First-principles data

## Ni3 Si1 (Pm3̄m, no. 221), P at a vacancy trap on the Ni sublattice, P coordination: 11 Ni + 1 Si, one Si atom shifted from Si site to Ni site
r2SCAN meta-GGA results
P LVM energy (lowest of 3 modes, fixed host): 23 meV
intermediate ħω of the three localized P modes in a rigid host lattice: 30 meV
highest vibrational mode energy ħω of P (host atoms fixed): 33 meV

## HfO₂(1̄11) (monoclinic phase), bare surface modified by O → S exchange at 6.9 nm⁻², recoil ejection of Hf from the surface, kick along the outward normal to the Hf atom, which has 5 Hf-S bonds to the surface and lies 1.21 Å below the highest atom, 1.31 nm² cell at 0 K, one trajectory after a recoil of 16.09 eV, the departing fragment being the kicked atoms with any ligands that hung on them, less any that have broken away
r²SCAN molecular dynamics results
local magnetic moment of the ejected fragment (atomic spheres) at 13.99 fs: 0.00 μ_B
local magnetic moment of the ejected fragment (atomic spheres) at 25.63 fs: 0.00 μ_B
local magnetic moment of the ejected fragment (atomic spheres) at 40.42 fs: 0.00 μ_B
local magnetic moment of the ejected fragment (atomic spheres) at 53.45 fs: 0.00 μ_B
local magnetic moment of the ejected fragment (atomic spheres) at 70.38 fs: 0.00 μ_B
local magnetic moment of the ejected fragment (atomic spheres) at 88.38 fs: 0.00 μ_B

## Sc in place of one Al atom 5.5 Å below the Al-terminated γ-TiAl(110) surface, indices of the four-atom cell
r²SCAN+rVV10 on rescaled rev-vdW-DF2 geometries results
remark: the same calculation in rev-vdW-DF2 missed its lab check on pure metals; the slab may have a lower magnetic state
substitution energy of Sc for Al relative to bulk Sc and bulk Al: 1.77 eV

## Si vacancy with added 3 H near the interface of SiO2 on the polar faces of 4H-SiC, 0.7 Å from the SiO₂/4H-SiC(0001) Si-face interface (interface 1), on the 4H-SiC side
HSE06 hybrid DFT results
remark: one site in one model; the passivant doesn't stay bonded at the defect; the defect moves or rebonds away from this site; its rebonding leaves an atom further out short of a bond; its depth differs with its charge; this method missed its lab check
isotropic C1̄3 hyperfine coupling of the atom with the largest spin density, charge state +4: 106.3 MHz

## initially clean MgO(100) in which O is replaced by 2 F, 8.5 per square nanometre, recoil ejection of MgF from the surface, kick along the outward normal to the group MgF as a whole with ligands that it shared with its neighbours, which has 3 Mg-F, 1 Mg-O and 1 F-Mg bonds to the surface and whose Mg is outermost, 1.41 nm² cell at 0 K, one trajectory after a recoil of 9.7 eV, the departing fragment being the kicked atoms with any ligands that hung on them, less any that have broken away
r²SCAN molecular dynamics results
local magnetic moment of the ejected fragment (atomic spheres) at 8.3 fs: 0.00 μ_B
local magnetic moment of the ejected fragment (atomic spheres) at 17.18 fs: 0.00 μ_B
local magnetic moment of the ejected fragment (atomic spheres) at 26.19 fs: 0.00 μ_B
local magnetic moment of the ejected fragment (atomic spheres) at 37.92 fs: 0.00 μ_B
local magnetic moment of the ejected fragment (atomic spheres) at 53.57 fs: 0.00 μ_B
local magnetic moment of the ejected fragment (atomic spheres) at 74.62 fs: 0.00 μ_B

## amorphous indium zinc oxide with an atomic In:Zn ratio of 1:1, O atom (neighbours Zn at 1.89 Å (which has 3 O), Zn at 1.99 Å (4 O), Zn at 2.10 Å (6 O), In at 2.19 Å (6 O); 2.65 Å from the defect) at an O vacancy (charge 0; the missing O was bonded to 1 In and 3 Zn; nearest metals In at 1.9 Å, Zn at 2.0 Å, Zn at 2.3 Å, Zn at 2.4 Å and In at 2.9 Å), spectral broadening 1 eV, measured ZnO peak used as the energy calibration standard
r²SCAN with a full core hole results
remark: not checked against measurements; a learned potential made the glass; it may ionize in a larger cell
cross section at the 1st of 2 maxima in the O K-edge NEXAFS spectrum: 1.08 Mb
peak absorption cross section at the oxygen K edge (2nd peak out of 2): 0.74 Mb

## oxygen vacancy near the Al₂SiO₅/GaN(0001) interface, 1.1 Å into amorphous Al₂SiO₅ from interface 2 (N face, (0001̄), of GaN against Al₂SiO₅), site bonded to 2 Al + 1 Si
HSE06 hybrid DFT results
remark: one site in one model; shallow levels aren't counted; a lower structure may be missing
stable charge state at the VBM of GaN: 2 e
stable defect charge state at EF = EC of GaN: 0.00 e

## the reaction Ru(CH3)Cp(CO)2* → Ru(CH2)Cp(CO)2* + H* on Ru(0001) precovered with 10.1 O per nm², 1.59 nm² cell
harmonic transition-state theory on rev-vdW-DF2 results
remark: this method missed its lab check on clean surfaces' barriers; any barrier to entering the layer is left out; may be too fast, as any rise to the separated fragments isn't counted
log10 of the reactive sticking coefficient at 300 °C, neglecting site blocking by the layer: -6.7